First-principles data

Q: What does transition-state theory on PBEsol with r2SCAN+rVV10's prefactor give for a single Ru adatom on Au(111) under 3% of biaxial tension (remark: not checked against measurements; the adatom is metastable, as it's lower once it enters or rearranges the surface; probably depends on the cell's size; the prefactor is assumed, and may be tenfold off)?
A: The atomic exchange rate per path, adatom with surface atom, at 25 °C is 5e+07 s⁻¹, the atomic exchange rate per path, adatom with surface atom, at 100 °C is 4.5e+08 s⁻¹, the atomic exchange rate per path, adatom with surface atom, at 250 °C is 5.4e+09 s⁻¹ and the atomic exchange rate per path, adatom with surface atom, at 400 °C is 2.2e+10 s⁻¹.

Task: estimate the PBEsol on rescaled r2SCAN geometries result for cleavage through a sheet of interstitial Ni in the (111) plane of Si (space group Fd-3m) (1.95 Ni per nm² or 1 per 4 primitive cells of the plane, neutral cell, cut between atomic planes 2.36 Å apart) (remark: not checked against measurements).
Answer: rigid ΔW_sep per Ni atom (doped minus pure crystal) 0.59 eV, maximum traction under rigid separation (estimated at the r2SCAN peak-traction opening) 20.1 GPa and relative change in peak traction compared with the pure crystal, estimated at the r2SCAN peak opening -6.0 %

Q: What does DFT-r2SCAN give for interstitial fluorine in amorphous indium gallium zinc oxide (In:Ga:Zn = 1:2:1) (site where it relaxes to a fluoride ion in charge state -1, d(F–Zn) = 1.97, 2.10 Å, d(F–Ga) = 1.99 Å, EF = E_CBM, μ_F = ½E(F₂)) (remark: a learned potential made the glass; not checked against measurements; one site in one model)?
A: The E_f (q = -1) is -3.19 eV.

Q: What does rev-vdW-DF2 give for the reaction AlH(CH3)2* → Al(CH3)2* + H* on Al/Ni-terminated NiAl(110) precovered with 7.5 CH3 per nm² (0.94 nm² cell) (remark: this method missed its lab check on clean surfaces' barriers; the layer has a lower arrangement that the search missed; counts from the reactant's rearranged layer; the top may be too high, as its layer is in a higher form than the reactant's)?
A: The transition-state energy referenced to the vapour-phase reactant is -0.81 eV and the coverage-induced shift of the transition-state energy from its clean-surface value, both relative to the gas phase is 0.91 eV.

Q: What does optB88-vdW//rev-vdW-DF2 give for an adlayer of MoCp on Si-terminated Mo5Si3(110) (surface cell area 1.01 nm²) (remark: not checked against measurements)?
A: The average formation energy per adsorbate at a coverage of 1.0 nm⁻², relative to bulk Mo and gas-phase CH₄ and H₂ is 4.22 eV, the average formation energy per adsorbate at a coverage of 2.0 nm⁻², relative to bulk Mo and gas-phase CH₄ and H₂ is 4.29 eV, the average formation energy per adsorbate at a coverage of 3.0 nm⁻², relative to bulk Mo and gas-phase CH₄ and H₂ is 4.42 eV and the average formation energy per adsorbate at a coverage of 4.0 nm⁻², relative to bulk Mo and gas-phase CH₄ and H₂ is 4.84 eV.

Q: What does DFT-HSE06 give for V_O + 2 N (replacing 2 O beside the vacancy) near the a-InGaZnO₄/a-SiO₂ interface (model no. 2) (in the amorphous InGaZnO₄, 1.3 Å away from interface 2) (remark: one site in one model; the defect moves or rebonds away from this site; this method missed its lab check)?
A: The isotropic hyperfine coupling constant A_iso of the 14N nucleus with the most spin density, charge state +5 is 24.0 MHz.

Task: estimate the HSE06//r2SCAN+rVV10 result for the removal of one surface atom as CCl2(g) on Cl adsorbed on clean diamond C(100)-2×1 with unbuckled dimers, 4.0 atoms/nm² (1.01 nm² surface cell) (remark: not checked against measurements; an upper bound; r2SCAN+rVV10's magnetism here may be an artefact).
Answer: lowest-energy removal cost among the sites examined, any ligands taken off the surface 9.04 eV

Task: estimate the LAK with a full core hole on r2SCAN geometries result for an O atom (of a hydroxyl; neighbours Ga at 1.88 Å (which has 4 O), Ga at 1.96 Å (4 O); H at 0.991 Å; 0.99 Å from the defect) at interstitial H (charge +1; as a hydroxyl; nearest metals Ga at 2.4 Å, Ga at 2.4 Å, In at 2.9 Å, In at 3.1 Å and Ga at 3.1 Å) in amorphous oxide with a metal composition of In:Ga:Zn = 2:2:1 (broadening width 1 eV, energies corrected to reproduce the experimental peak in ZnO) (remark: not checked against measurements; a learned potential made the glass).
Answer: O K-edge absorption intensity at the top of peak 1 of 2 (as a cross section) 1.30 Mb and σ_peak (O K-edge, 2nd of 2 peaks) 1.22 Mb

Q: What does DFT-r2SCAN give for an In atom (bonded to 6 O at 2.13 to 2.29 Å) in amorphous In2O3 (defect-free, quenched sample 7) (remark: such values missed their lab check, which had only other elements; a learned potential made the glass)?
A: The C_Q(¹¹⁵In) is 167 MHz and the asymmetry parameter of the nuclear quadrupole interaction is 0.13.

Task: estimate the r2SCAN+rVV10 result for a single PtSe₂ sheet placed on a single polar sheet of CuBiP₂Se₆ (cells: √3×√3 on 1×1, rotation: 30°, strained to fit: polar layer, its dipole: toward PtSe₂, its contact side: with Cu) (remark: not checked against measurements).
Answer: CBO (PtSe₂ CBM minus polar-layer CBM) -0.646 eV and lowest conduction-band energy of PtSe₂ referred to the vacuum on the polar-layer side of the heterostructure -4.504 eV

Q: What does dielectric-dependent r2SCAN hybrid on r2SCAN geometries give for gallium on the aluminum sublattice at the Sb-core 30° Shockley partial dislocation in AlSb (space group F-43m) (Burgers vector 1/6⟨112⟩, line along ⟨110⟩, glide plane (111), core structure: glide set, with its core atoms paired along the line, one defect per 17.5 Å of line) (remark: the same calculation in r2SCAN missed its lab check in Si)?
A: The binding energy to the dislocation in charge state 0 (positive = attractive) is 0.03 eV.

Q: What does HSE06 on r2SCAN geometries give for an O atom (bonded to 3 In at 2.03 to 2.26 Å) in amorphous oxide with a metal composition of In:Ga:Zn = 5:1:3 (defect-free, melt-quenched sample 5) (remark: such values missed their lab check; a learned potential made the glass)?
A: The oxygen-17 quadrupolar coupling C_Q is 4.36 MHz.